Computed values

formula  functional  remark  bond dissociation energy at 298 K (as an enthalpy) [kJ/mol]  reaction entropy at 298 K and 1 bar [J/(mol K)]
gas-phase reaction As(NMe2)3 → As(NMe2)2 + NMe2  PBE0-D3(BJ)  not checked against measurements  228.0  210